DFT results

According to HSE06, Y2(SeO3)3 (P63/m) has a calculated E_gap of 6.22 eV.
According to r2SCAN, orthorhombic Li13Si4 (Pbam, #55) has a ⟨V_Bader⟩(Li) of 4.0 Å3 and a ⟨V_Bader⟩(Si) of 53.4 Å3.
According to r2SCAN, monoclinic ZnHf2Si (P2_1/m, #11) has a rigidity modulus of 89.8 GPa, a Young's modulus of 223 GPa, a Poisson's ratio of 0.24, a density of 10.6 g/cc, a bulk modulus under hydrostatic loading of 142 GPa and a universal elastic anisotropy (AU) of 0.69.
According to r2SCAN, monoclinic MoB2O6 (C2, #5) has an elastic constant C11 of 134 GPa, an elastic constant C12 of 13.4 GPa, an elastic constant C13 of 40.5 GPa, an elastic constant C22 of 172 GPa, an elastic constant C23 of 4.1 GPa and an elastic constant C33 of 133 GPa.
At the r2SCAN level, orthorhombic Ga2AuCa3 (Cmmm, #65) shows a colour parameter L* of 84, a CIELAB a* of -1, a CIELAB b* (+ yellow, − blue) of 12 and a C*ab of 12.
At the r2SCAN level, ZrFeP (P-62m) shows an average partial charge on zirconium by Bader partitioning of 1.56 e, an average partial charge on iron by Bader partitioning of 0.01 e and an average partial charge on phosphorus by Bader partitioning of -1.57 e.
According to r2SCAN, orthorhombic RuZrAs (Pnma, #62) has an interband imaginary permittivity ε″ at 3 eV of 16 and an interband imaginary permittivity ε″ at 5 eV of 10.
At the r2SCAN level, tetragonal SnAg2SrSi (I4mm, #107) shows an average partial charge on strontium by Bader partitioning of 1.40 e, an average partial charge on silver by Bader partitioning of -0.36 e, an average partial charge on tin by Bader partitioning of -0.32 e and an average partial charge on silicon by Bader partitioning of -0.36 e.